Calculated properties

Calculations on Ba<sub>2</sub>PdF<sub>6</sub> in No. 64 with r²SCAN yield a theoretical density of 5.54 g/cm3, an energy relative to competing phases of 13 meV atom⁻¹ and an atomization energy per atom of 4.76 eV per atom. Calculations on HfBeB in No. 194 with r²SCAN yield a theoretical density of 9.78 g/cm3, an atomization energy per atom of 6.10 eV per atom and a DOS at E<sub>F</sub> of 0.32 per eV per atom. With r²SCAN, we obtain for EuNiP in No. 194 a theoretical density of 7.26 g/cm3, an atomization energy per atom of 4.50 eV per atom and a DOS at E<sub>F</sub> of 1.12 per eV per atom. With r²SCAN, we obtain for UAsP in P4/nmm a theoretical density of 9.22 g/cm3, an energy relative to competing phases of -36 meV atom⁻¹, an atomization energy per atom of 4.87 eV per atom and a DOS at E<sub>F</sub> of 0.38 per eV per atom. Experimentally, LiMnAs (LiMnP type, P4/nmm) has a density of 4.02 g/cm³ (measured density). With r²SCAN, we obtain for LiMnAs in No. 131 a theoretical density of 4.26 g/cm3, an energy relative to competing phases of 63 meV atom⁻¹ and an atomization energy per atom of 3.21 eV per atom. Calculations on K<sub>2</sub>Ho<sub>4</sub>O<sub>7</sub> in No. 155 with r²SCAN yield a theoretical density of 4.61 g/cm3. Calculations on Ba<sub>2</sub>OBr<sub>2</sub> in No. 72 with r²SCAN yield a theoretical density of 4.70 g/cm3, an energy relative to competing phases of -38 meV atom⁻¹ and an atomization energy per atom of 4.64 eV per atom. With r²SCAN, we obtain for RuRhSi in No. 62 a theoretical density of 9.85 g/cm3, an energy relative to competing phases of 74 meV atom⁻¹, an atomization energy per atom of 6.02 eV per atom and a DOS at E<sub>F</sub> of 0.56 per eV per atom. As measured, Fe2N (phase not stated) has a density of 7.08 g/cm³ (X-ray density). Calculations on Fe2N in P-1 with r²SCAN yield a theoretical density of 6.81 g/cm3, an atomization energy per atom of 4.73 eV per atom and a DOS at E<sub>F</sub> of 0.472 per eV per atom. With r²SCAN, we obtain for Ti3ReCu in I4mm a theoretical density of 8.61 g/cm3, an atomization energy per atom of 5.33 eV per atom and a DOS at E<sub>F</sub> of 1.06 per eV per atom. Calculations on ErCrO<sub>4</sub> in No. 141 with r²SCAN+U yield a theoretical density of 6.12 g/cm3 and an energy relative to competing phases of -12 meV atom⁻¹. With r²SCAN, we obtain for W<sub>2</sub>ReB in No. 62 a theoretical density of 18.04 g/cm3, an energy relative to competing phases of 72 meV atom⁻¹, an atomization energy per atom of 7.56 eV per atom and a DOS at E<sub>F</sub> of 0.36 per eV per atom. Experimentally, CuBr (F-43m) has a density of 5.05 g/cm³. Calculations on CuBr-IV with rev-vdW-DF2 yield a theoretical density of 5.48 g/cm3 and an energy relative to competing phases of 57 meV atom⁻¹. Calculations on MnCrOs<sub>2</sub>O<sub>5</sub>F<sub>3</sub> in No. 31 with r²SCAN yield a theoretical density of 7.73 g/cm3, an atomization energy per atom of 5.22 eV per atom and a DOS at E<sub>F</sub> of 0.16 per eV per atom. With r²SCAN+rVV10, we obtain for TlLuO2 in P-3m1 a theoretical density of 10.39 g/cm3 and an atomization energy per atom of 5.82 eV per atom. With r²SCAN+U, we obtain for CsFe(SO4)2 in P-3 a theoretical density of 3.43 g/cm3. Calculations on Mg<sub>2</sub>Ni<sub>3</sub>GaH<sub>2</sub> in No. 123 with r²SCAN yield a theoretical density of 5.88 g/cm3, an atomization energy per atom of 3.37 eV per atom and a DOS at E<sub>F</sub> of 0.256 per eV per atom. Calculations on Hf2Fe17 in R-3m with r²SCAN yield a theoretical density of 8.76 g/cm3, an energy relative to competing phases of 79 meV atom⁻¹, an atomization energy per atom of 4.85 eV per atom and a DOS at E<sub>F</sub> of 0.56 per eV per atom. Calculations on FeRhSi in P-3m1 with r²SCAN+rVV10 yield a theoretical density of 8.45 g/cm3, an energy relative to competing phases of 123 meV atom⁻¹, an atomization energy per atom of 5.64 eV per atom and a DOS at E<sub>F</sub> of 0.43 per eV per atom. Calculations on Ni<sub>5</sub>O<sub>4</sub>(AsO<sub>4</sub>)<sub>2</sub> in No. 12 with r²SCAN yield a theoretical density of 5.27 g/cm3, an energy relative to competing phases of 37 meV atom⁻¹, an atomization energy per atom of 4.47 eV per atom and a DOS at E<sub>F</sub> of 0.24 per eV per atom. When FeTiO3 (ilmenite, R-3) is measured, the density is 4.7 g/cm³ (from specific gravity). Calculations on FeTiO<sub>3</sub> in No. 9 with r²SCAN+U+rVV10 yield a theoretical density of 4.83 g/cm3. Calculations on RbMn<sub>2</sub>I<sub>5</sub> in No. 5 with r²SCAN yield a theoretical density of 3.92 g/cm3, an energy relative to competing phases of 32 meV atom⁻¹ and an atomization energy per atom of 2.72 eV per atom. Measurements on Ag2Se (P212121) find a density of 8 g/cm³. With r²SCAN+D4, we obtain for Ag2Se in Cmcm a theoretical density of 7.89 g/cm3 and an energy relative to competing phases of 29 meV atom⁻¹. When Cu3FeS4 (idaite) is measured, the density is 4.2 g/cm³ (specific gravity). Calculations on Cu<sub>3</sub>FeS<sub>4</sub> in No. 121 with GGA-PBE yield a theoretical density of 4.37 g/cm3, an energy relative to competing phases of 16 meV atom⁻¹, an atomization energy per atom of 3.76 eV per atom and a DOS at E<sub>F</sub> of 0.52 per eV per atom.